First-principles data

amorphous Ti70Nb30 oxide
functional: r²SCAN
remark: a learned potential made the glass
static dielectric constant: 25.6

amorphous 74.4SiO2·12.8La2O3·9.3MgO·3.5K2O
functional: r²SCAN
remark: a learned potential made the glass
static dielectric constant: 8.70

glassy Si₃₆.₇B₃.₂O₂₄N₃₆.₁
functional: r²SCAN
remark: a learned potential made the glass
static dielectric constant: 6.67

glassy germanium-antimony-tellurium-selenium (11 at.% Ge, 9 at.% Sb, 56 at.% Te and 24 at.% Se)
functional: r²SCAN
remark: a learned potential made the glass
static dielectric constant: 21.9

glassy Si₃₂.₂Ca₁.₇O₆₆.₁
functional: r²SCAN
remark: a learned potential made the glass
static dielectric constant: 4.50

glassy Si₂₁.₈B₁₅.₂O₅₆.₁N₆.₉
functional: r²SCAN
remark: a learned potential made the glass
static dielectric constant: 3.92

glassy Si₂₆Na₁₂Zn₂O₆₀
functional: r²SCAN
remark: a learned potential made the glass
static dielectric constant: 5.44

glassy Si₂₆.₅Ba₁₀.₃O₆₃.₂
functional: r²SCAN
remark: a learned potential made the glass
static dielectric constant: 7.71

glassy silicon-antimony-tellurium (18 at.% Si, 19 at.% Sb and 63 at.% Te)
functional: r²SCAN
remark: a learned potential made the glass
static dielectric constant: 19.9

glassy La₃₀.₈Hf₇.₇O₆₁.₅
functional: r²SCAN
remark: a learned potential made the glass
static dielectric constant: 25.3

glassy In₃₃Ge₅.₈O₆₁.₂
functional: r²SCAN
remark: a learned potential made the glass
static dielectric constant: 15.1

glassy Al₁₄Hf₁₂Sr₁₀.₅Nb₂.₃O₆₁.₂
functional: r²SCAN
remark: a learned potential made the glass
static dielectric constant: 13.1